formula & space group & system & functional & workfunction [eV] \\
\hline
Zr8Cu & I4/mmm, tetragonal & (100)-oriented surface, 4.7 Å thin film & r2SCAN & 3.38 \\